Computed values

According to MVS, SnFe9Si2 [Immm, orthorhombic] has a density of electronic states g(E) within roughly 0.4 eV on either side of the Fermi level of 0.682 states/eV per atom, a near-E_F spin polarization of -50.43 % and a highest spin magnetic moment among all atomic sites of 2.732 μ_B.
According to DFT (r2SCAN), Mg6Ni3RhCo2 [Immm, orthorhombic] (-2% biaxial strain in the (001) plane) has a density of electronic states g(E) within roughly 0.4 eV on either side of the Fermi level of 0.609 states/eV per atom, an E(ε) − E(0) of 8.279 meV atom⁻¹ and a mean biaxial stress (tension positive) of -5.124 GPa.